Calculated properties

bulk solid phase of MnCl₂ [R-3m], etch reaction MnCl2(s) + 2 CH4(g) → Mn(CH3)2(g) + 2 HCl(g); HSE06-D3(BJ)//r2SCAN+rVV10 (remark: only r2SCAN+rVV10 has a lab check's verdict); overall energy of reaction per atom etched: 6.73 eV
LaCl₃(101̄0), reaction La* + 3 Cl* + 2 iPrOH(g) → La vacancy + LaCl(OiPr)2(g) + 2 HCl(g) at a top La atom (originally bonded to 8 Cl), in-plane supercell area: 1.96 nm2; ωB97M-V//r2SCAN+rVV10 (remark: r2SCAN+rVV10 missed its lab check on which materials etch); overall energy of reaction per atom etched: 6.44 eV
amorphous Al₂O₃ with 7.2×10¹⁴ F atoms/cm², reaction Al* + 3 F* + 2 H(Me2amd)(g) → Al vacancy + AlF(Me2amd)2(g) + 2 HF(g) (Me2amd = N,N'-dimethylacetamidinate) at a top Al atom (originally bonded to 2 O and 2 F), in-plane supercell area: 1.11 nm2; rev-vdW-DF2//r2SCAN+rVV10 (remark: r2SCAN+rVV10 missed its lab check on which materials etch; one patch of a glass that a learned potential made; the surface is metastable, as it has a lower form); overall energy of reaction per atom etched: 3.01 eV
ZrF₄(100) in the β phase, reaction Zr* + 4 F* + 2 SiBr4(g) → Zr vacancy + ZrF2Br2(g) + 2 SiFBr3(g) at a top Zr atom (originally bonded to 6 F), in-plane supercell area: 1.54 nm2; rev-vdW-DF2//r2SCAN+rVV10 (remark: r2SCAN+rVV10 missed its lab check on which materials etch); overall energy of reaction per atom etched: 2.06 eV